Task: estimate the LDA result for the Mg_Bi^{0} defect in Mg6AuBi2 (P-62m) (supercell of 27 atoms).
Answer: density of states within about 0.4 eV of the Fermi energy 0.303 states/eV per atom